Computed values

optB88-vdW run on AlCl3 (R-3), two-dimensional (2D) nanosheet, 2 layers (remark: doubtful) finished: conduction-band effective mass = 1.30 m₀
DFT-PBEsol run on InGaAl4P6 (P1) (remark: doubtful) finished: conduction-band effective mass = 0.33 m₀
DFT-PBEsol run on Sr2CuAsO (P2_1/m) finished: conduction-band effective mass = 0.78 m₀
vdW-DF3-opt1 run on Al2InGaP3Sb (Amm2) finished: conduction-band effective mass = 0.15 m₀
hybrid DFT (HSE06) run on SiSb2Te4 (R-3m) finished: conduction-band effective mass = 0.09 m₀
r2SCAN+rVV10 run on Cu2MoSe4 (I-42m), two-dimensional (2D) nanosheet, 1 layer finished: conduction-band effective mass = 1.10 m₀
MS-PBEl run on Ba2Sr2HfTiS8 (Amm2) (remark: doubtful) finished: conduction-band effective mass = 0.27 m₀
DFT (r2SCAN) run on Y3As2PO12 (C222) finished: conduction-band effective mass = 0.67 m₀
HSE06+D3(BJ) run on In8Te2Se3S3 (Cm), two-dimensional (2D) nanosheet, 2 layers finished: conduction-band effective mass = 0.19 m₀
DFT (LDA) run on YAgTeS (Cmm2) finished: conduction-band effective mass = 0.37 m₀
hybrid DFT (HSE06) run on PdSeO3 (C2/m), sheet, 3 layers finished: conduction-band effective mass = 0.96 m₀
DFT (LDA) run on BeCdSi2P4 (I-4) finished: conduction-band effective mass = 0.33 m₀
DFT-PBEsol run on BaInAlTe4 (P4/nbm) finished: conduction-band effective mass = 0.22 m₀
SOGGA run on Pb5S3Te2 (R-3m) (remark: doubtful) finished: conduction-band effective mass = 0.13 m₀
DFT (LDA) run on HgZn2S3 (P2_1) finished: conduction-band effective mass = 0.09 m₀
DFT-PBEsol run on Hf3ZrN4O2 (Amm2) (remark: doubtful: it relaxed to a cell whose proportions differ from the given one's by over 8%) finished: conduction-band effective mass = 0.31 m₀
DFT-PBEsol run on Rb2SrZn2Se4 (C2/m) finished: conduction-band effective mass = 0.21 m₀
r2SCAN+rVV10 run on Li2AgAsS4 (I-42m) finished: conduction-band effective mass = 0.60 m₀
DFT (r2SCAN) run on Na3Sr3As2Sb (P-62m) finished: conduction-band effective mass = 0.19 m₀
WC run on LiCu2TaSe2S2 (P2) (remark: doubtful) finished: conduction-band effective mass = 1.00 m₀
DFT-PBEsol run on Ba2Sc2O2Te3 (C2/m) finished: conduction-band effective mass = 0.48 m₀
r2SCAN+D3(BJ) run on ZnTe (R-3m), two-dimensional (2D) nanosheet, 3 layers finished: conduction-band effective mass = 0.11 m₀
r2SCAN+D3(BJ) run on ScSiSe3 (R-3) finished: conduction-band effective mass = 0.90 m₀
DFT-PBEsol run on SiC3N4 (Pm) finished: conduction-band effective mass = 0.75 m₀
DFT (r2SCAN) run on Mg2AgInSe4 (Cm) finished: conduction-band effective mass = 0.15 m₀
rVV10 run on PdTeO3 (P2_1/m), two-dimensional (2D) nanosheet, 2 layers finished: conduction-band effective mass = 1.39 m₀
N12 run on Cs2PtF4Cl2 (I4/mmm) finished: conduction-band effective mass = 1.35 m₀
DFT (LDA) run on HfSn2S3Se3 (R3) finished: conduction-band effective mass = 0.46 m₀
DFT-PBEsol run on K5AuCl4 (C2/m) (remark: doubtful) finished: conduction-band effective mass = 0.84 m₀
DFT (r2SCAN) run on Ba5SrSO5 (Cm) finished: conduction-band effective mass = 0.55 m₀
DFT-PBEsol run on Al2PAs (I-42d) (remark: doubtful) finished: conduction-band effective mass = 0.31 m₀
hybrid DFT (HSE06) run on BaAs2Te2Se6 (P-1) finished: conduction-band effective mass = 0.70 m₀